Calculated properties

Q: What does r2SCAN+rVV10 give for the reaction GeH3* → GeH2* + H* (decomposition of an adsorbed fragment; the group's H moves to a surface Ge atom that is three or more bonds from its site) at the two atoms of one dimer (Ge-GeH3 and Ge-H) on otherwise clean Ge(001)-2×1 (2.56 nm² cell) (remark: not checked against measurements)?
A: The energy of reaction is 0.51 eV and the ΔE_rxn, product at the best site found is -0.41 eV.

Task: estimate the ωB97M-V/SMD//B3LYP-D4 result for the first intermediate in the cleavage of the Si–N bond of the SiCN cluster model SiF3-N(CH3)SiH3 by HF in aqueous solution (3 further explicit waters, etchant at 1 mol/L, associative path; at this point: adduct).
Answer: Si-N Wiberg bond order (bond to the leaving group) 0.72, partial charge on the central Si from IAO population analysis 1.99 e and IAO atomic charge on the departing N atom -1.02 e

Q: What does transition-state theory on r2SCAN+rVV10 give for the etch step (*NH)SiF(CH3)2 + HCl(g) → *NH2 + SiClF(CH3)2(g) (HCl breaking the last Si-N back bond) on hydroxylated (101) face of α-cristobalite (SiO2) bearing 4.9 Q³ silanols per nm² (lateral cell size: 1.63 nm²) (remark: this method missed its lab check on barriers; a higher saddle may lie on the way; the saddle covers only a later part of the step)?
A: The common logarithm of the rate in s⁻¹ per empty site for crossing the barrier from the gas at 1 Torr and 25 °C is -2.4, the common logarithm of the rate in s⁻¹ per empty site for crossing the barrier from the gas at 1 Torr and 250 °C is -0.6, the common logarithm of the rate in s⁻¹ per empty site for crossing the barrier from the gas at 1 Torr and 600 °C is 0.5, the base-10 logarithm of the first-order rate constant in s⁻¹ for reaction of the adsorbed reactant at 25 °C is -1.2, the base-10 logarithm of the first-order rate constant in s⁻¹ for reaction of the adsorbed reactant at 250 °C is 4.4 and the base-10 logarithm of the first-order rate constant in s⁻¹ for reaction of the adsorbed reactant at 600 °C is 7.5.

Task: estimate the DD-RSH-CAM result for Re on Zn's site in Zn2SnO4 [P4122] (on the 4a site with 6 O neighbours at a mean 2.13 Å) (remark: spin-orbit coupling matters here, and is left out; less sure for a partly filled d or f shell; an unsure finite-size correction; the carriers may be the host's own; a charge may not be stable; the host's gap may be too wide).
Answer: (5+/4+) thermodynamic transition level above the valence band edge 0.40 eV and (5+/4+) thermodynamic transition level below the conduction band edge 4.38 eV

Q: What does r2SCAN+rVV10//rev-vdW-DF2 give for atomic F coadsorbed with a pre-existing C adlayer (8.6 atoms nm⁻²) on Al-terminated Al3Ta(110) (periodic surface cell of 1.4 square nanometres) (remark: the same calculation in rev-vdW-DF2 missed its lab check on clean surfaces; the surface itself rearranges; the layer rearranges into a lower form than its reference; an adsorbed state may be short-lived; the layer has a lower arrangement that the search missed; may include a further rebuilding of the surface)?
A: The adsorption energy E_ads (negative = bound) is -6.67 eV.

Task: estimate the r2SCAN+rVV10//rev-vdW-DF2 result for the reaction Sc(N(CH3)2)3* → Sc(N(CH3)2)2* + N(CH3)2* on Al/Sc-terminated Al3Sc(111) precovered with 3.4 CH3CH(CH2)CH3 per nm² (periodic surface cell of 2.03 square nanometres) (remark: the same calculation in rev-vdW-DF2 missed its lab check on clean surfaces' barriers; the saddle has no imaginary mode on a rigid slab).
Answer: forward barrier Ea,fwd, referenced to the adsorbed reactant 1.19 eV and TS energy vs. gas-phase reactant 0.32 eV

Q: What does LAK on r2SCAN geometries give for cubic SrTiO3 (Pm-3m) doped with Zr on 12.5% of the Ti sites (2.1×10²¹ cm⁻³) (periodic dopants in charge state q = 0, undoped lattice parameters from r2SCAN, w/o SOC) (remark: not checked against measurements; forms that distort the whole host were lower)?
A: The number of free carriers each dopant contributes to the host bands is 0.00.

Task: estimate the PBEsol result for a Sn substitutional on Ca paired with a Ca monovacancy in fluorite CaF2 (in the lowest-energy configuration along its migration path) (remark: a rival form or path lies close; not checked against measurements).
Answer: relaxation volume of the defect with charge 0 3.0 Å^3

Q: What does ωB97M-V/SMD//B3LYP-D4 give for the aqueous oxidation of the Ge-Ge bond of Ge(GeH3)2(OH)-GeH3 (a cluster model of germanium) by H2O2 with HF (3 further explicit waters, etchant at 1 mol/L, its parts already together, multistep oxidation) (remark: this method missed its lab check)?
A: The Gibbs free energy of association of the separated reactants into the reactant complex at 25 °C is 13.6 kJ/mol, the ΔG(INT) vs. separated reactants (adduct, 25 °C) is 21.3 kJ/mol, the TS2 free energy relative to the sum of the isolated reactants (Ge-O forms as Ge-Ge and O-O break with H transfer, T = 25 °C) is 137.1 kJ/mol and the ΔG of the product complex vs. separated reactants (25 °C) is -360.6 kJ/mol.

Q: What does PBEsol give for randomly distributed O interstitials in Mo3Al [Pm-3n] (3.1 defects per 100 lattice sites)?
A: The typical O–O NN distance is 4.81 Å, the typical shortest O–Al distance for each O atom is 1.73 Å, the typical shortest O–Mo distance for each O atom is 1.98 Å, the typical Al–Al NN distance is 4.21 Å, the typical shortest Al–Mo distance for each Al atom is 2.71 Å and the typical Mo–Mo NN distance is 2.46 Å.

Q: What does binary-encounter-Bethe (BEB) theory on G0W0 levels//ωB97X-D3(BJ) give for gaseous GaH2(NiPr2) (name: (diisopropylamido)dihydridogallium) (remark: not checked against measurements)?
A: The 10 eV total electron ionisation (EI) cross-section is 0.297 Å², the 12 eV total electron ionisation (EI) cross-section is 0.898 Å², the 15 eV total electron ionisation (EI) cross-section is 3.26 Å², the 20 eV total electron ionisation (EI) cross-section is 8.72 Å², the 30 eV total electron ionisation (EI) cross-section is 16.5 Å² and the 50 eV total electron ionisation (EI) cross-section is 22.7 Å².

Q: What does harmonic transition-state theory on optB88-vdW//rev-vdW-DF2 give for N2H4(ads) → NH2NH(ads) + H(ads) on Ir(111) with 1.9 nm⁻² of preadsorbed hexafluoroacetylacetonate (1.61 nm² cell, hfac: hexafluoroacetylacetonate) (remark: the same calculation in rev-vdW-DF2 missed its lab check on clean surfaces' barriers; the barrier may be too high, as the path starts above the reactants' lowest state; any barrier to entering the layer is left out)?
A: The decadic logarithm of the reactive sticking coefficient at 300 °C in the absence of blocking by the layer is 0.0.

Q: What does HISS give for C on Si's site next to a vacancy of N in beta-Si3N4 [P63/m] (on the N site with 3 Si neighbours at a mean 1.73 Å, net spin 1 μB at charge 0 and 0 μB at charge -1, in a metastable form at charge -1) (remark: this method missed its lab check)?
A: The (0/-) thermodynamic transition level above the valence band edge is 4.74 eV and the (0/-) thermodynamic transition level below the conduction band edge is 1.89 eV.

Task: estimate the DD-PBE0 on HSE06 geometries result for a Co substitutional on La in hexagonal La2O3 [P-3m1] (q = -1, S = 3/2, approximately C_3v symmetry).
Answer: total cobalt spin population 2.72 electrons, total lanthanum spin population 0.02 electrons and total oxygen spin population 0.26 electrons

Task: estimate the r2SCAN result for S on Si's site in 4H-SiC [P63mc] (4H polytype, charge -2, C1 symmetry, atom: the defect's S, with 2 C as neighbours).
Answer: largest eigenvalue of the on-site force-constant matrix (all other atoms held fixed) 16.2 eV/Å², on-site force constant along the intermediate principal axis (all other atoms fixed) 15.2 eV/Å² and lowest eigenvalue of the single-atom Hessian (all other atoms frozen) 13.2 eV/Å²

Q: What does LC-ωPBE-D3(BJ)/SMD//B3LYP-D4 give for the reaction in which H2SO5 in water oxidizes the silicon–germanium bond of the SiGe model cluster Si(GeH3)3-GeH3 (3 additional explicit water molecules, 1 M preassociated etchant, single-step oxidation) (remark: this method missed its lab check; the change with temperature is unreliable; ωB97M-V's barriers for Ge and SiGe are far above those from measured etch rates)?
A: The lg(k/s⁻¹) per bond from Eyring theory at 80 °C and c(preassociated etchant) = 1 mol/L is -12.3 and the lg(k/s⁻¹) per bond from Eyring theory at 130 °C and c(preassociated etchant) = 1 mol/L is -10.3.

Task: estimate the LAK on r2SCAN geometries result for cubic BN (F-43m) doped with S on 3.12% of the N sites (2.7×10²¹ cm⁻³) (periodic dopants in charge state q = 0, undoped lattice parameters from r2SCAN, w/o SOC) (remark: not checked against measurements).
Answer: εF − εc for rigid undoped-host bands at matched electron concentration 0.721 eV and DOS at the Fermi level in the rigid-band approximation (undoped host, same electron density) 6e+21 per eV per cm³

Task: estimate the r2SCAN ΔSCF on r2SCAN+rVV10 geometries result for an Al atom (bonded to 3 C, and to O of the surface) of intact adsorbed AlMe3 on clean m-HfO2(-111) (θ = 0.76 nm⁻²) (remark: its lab check passed, but had no case like this; its calibration, in a metal, may not carry over).
Answer: Al 2p3/2 BE (vs. E_vac of the adsorbate-free surface, one-point calibration to experiment) 77.51 eV

Q: What does PBEsol ΔSCF on HSE06 geometries give for an O atom (bonded to 2 Si at 1.64 to 1.75 Å with an angle of 106°; 3.0 Å from the defect's centre; 2.1 Å into the amorphous SiO2 from the interface) at interstitial H (charge -1; 1.2 Å into the amorphous SiO2 from the interface) in a stack of SiO2/4H-SiC(1-100) (remark: atoms' shifts narrowly missed their lab check; one small model of the interface; its carriers may lie in a trap of the stack's own; atoms move off their sites; the H stays a proton, with its electrons on the stack's own atoms)?
A: The O 1s chemical shift from the average binding energy in the bulk-like region of the amorphous SiO2 in the absence of the defect is -2.35 eV, the initial-state part of ΔEB(O 1s) w.r.t. the mean EB of interior sites in amorphous SiO2 with the defect absent is -1.67 eV and the O 1s final-state shift, referenced to the mean peak position in the interior of the pristine amorphous SiO2 is -0.68 eV.

Task: estimate the RPBE ΔSCF on r2SCAN+rVV10 geometries result for a Si atom (bonded to 2 N and 2 C) of intact adsorbed SiMe2(NMe2)2 on adsorbate-free Pd(111) (θ = 0.95 nm⁻²) (remark: its lab check passed, but had no case like this).
Answer: Si 2p3/2 binding energy (referenced to the Fermi level, calibrated to one measured line) 101.44 eV

Q: What does PBEsol give for ZrO2 (polar orthorhombic Pca2₁) doped with Mg on 6.25% of the cation sublattice and charge-balanced by vacancies on 3.12% of O sites (film orientation (001), biaxial strain 0%, one Zr30Mg2O62 SQS, switching path: uniform, via Pbcm, oxygen through the cation planes) (remark: not checked against measurements; the polar phase is strongly distorted; includes an atom's hop to another site)?
A: The activation barrier for ferroelectric switching is 133.7 meV per formula unit, the energy of the switched state referenced to the as-built state, dopants staying on the same sites is 19.3 meV per formula unit and the Ps = ΔP/2 along the c axis is 71.7 μC/cm2.

Task: estimate the rev-vdW-DF2 result for an ordered monolayer of the thiol C11H22S (R-SH → RS* + H*, R = undec-10-enyl, H* on a surface anion) on uncoated wurtzite-phase ZnO (10-10) (remark: this kind of calculation missed its lab check).
Answer: packing density with the lowest energy per molecule among 2.98, 3.98 and 4.47 2.98 molecules/nm²

Q: What does PBE0-D3(BJ)//ωB97X-D3(BJ) give for the gas-phase oxidative addition Pt(CH2CHCH2)2 + HBr → PtH(CH2CHCH2)2Br (remark: the same calculation in ωB97M-V missed its lab check on transition metals' reaction enthalpies; the path may end in a higher isomer of the product)?
A: The heat of reaction ΔH at 298 K is -13.2 kJ/mol.

Q: What does r2SCAN ΔSCF on r2SCAN+rVV10 geometries give for an N atom (bonded to 2 C and Zr, and to Mg of the surface; N-C 1.46 Å, N-Zr 2.17 Å, N-surface Mg 2.29 Å; one of 2 alike) of intact adsorbed Zr(NMe2)4 on bare MgO(100) surface (θ = 0.71 nm⁻²) (remark: not checked against measurements)?
A: The binding-energy shift of the N 1s photoelectron peak relative to the N site bonded to 2 C and Zr in the gas-phase TDMAZ precursor is -0.51 eV, the initial-state contribution to the N 1s core-level shift relative to N bonded to 2 C and Zr in gas-phase Zr(NMe2)4 is 0.19 eV and the screening part of the nitrogen 1s chemical shift, ref. N bound to 2 C and Zr in gaseous TDMAZ is -0.70 eV.